{"formula": "KCuZrTe2S", "sg": "Cmcm, no. 63", "xc": "r²SCAN+rVV10", "absolute value of eQV_zz/h at the copper nucleus [MHz]": 15.1, "highest-frequency Cu NQR line [MHz]": 8.53, "electric field gradient Vzz at Zr [×10²¹ V/m²]": -2.68, "η of the EFG at Zr": 0.14, "absolute value of eQV_zz/h at the zirconium nucleus [MHz]": 11.4, "highest-frequency Zr NQR line [MHz]": 3.40}